Computed values

Within DD-PBE0 on HSE06 geometries, a Zn-for-Ga substitution (ZnGa) in monoclinic gallium oxide (charge 0, spin 1/2, on the Ga site with 4 O at a mean 1.84 Å, about Cs symmetry, nucleus: Ga with 6 O at 1.94 to 2.09 Å, 3.71 Å from the atom with the most spin) (remark: the isotropic part lacks core polarization) is found to have a Fermi contact term for ⁶⁹Ga of -3.09 MHz and a dipolar hyperfine coupling T(⁶⁹Ga) (A∥ = A$_{iso}$ + 2T) of 0.33 MHz. Si on Ga's site next to a vacancy of Ga in wurtzite GaN (P63mc) (charge -1, spin 1/2, about C1 symmetry, nucleus: Ga with 4 N at 1.92 to 1.96 Å, 1.92 Å from the atom with the most spin, the higher in isotropic coupling's size of 2 such) was studied in r²SCAN on HSE06 geometries (remark: the isotropic part lacks core polarization; in a test radical the isotropic part was over 25% off the all-electron value), where its Fermi contact term for ⁶⁹Ga equals -102 MHz and its dipolar hyperfine coupling T(⁶⁹Ga) (A∥ = A$_{iso}$ + 2T) equals 1.05 MHz. Within DD-PBE0 on HSE06 geometries, the As vacancy neighboring an interstitial H atom (V$_\text{As}$–H$_\text{i}$) in GaAs (gallium arsenide) (charge +1, spin 1/2, about Cs symmetry, nucleus: Ga with 1 H at 1.60 Å and 3 As at 2.45 to 2.46 Å, 3.94 Å from the atom with the most spin) (remark: this charge is never the stable one; the isotropic part lacks core polarization) is found to have a Fermi contact term for ⁶⁹Ga of 400 MHz and a dipolar hyperfine coupling T(⁶⁹Ga) (A∥ = A$_{iso}$ + 2T) of 11.6 MHz. Mn on Ga's site in InGaZnO4 (P2/m) (Ga and Zn ordered in rows, charge +1, spin 3/2, about Cs symmetry, nucleus: Ga with 4 O at 1.88 to 1.90 Å, 3.15 Å from the atom with the most spin) was studied in DFT-HSE06 (remark: the isotropic part lacks core polarization), where its Fermi contact term for ⁶⁹Ga equals 13.0 MHz and its dipolar hyperfine coupling T(⁶⁹Ga) (A∥ = A$_{iso}$ + 2T) equals 1.12 MHz.